Computed values

1. fcc silver: GGA-PBEsol average band velocity magnitude at EF 13.81 10⁵ m/s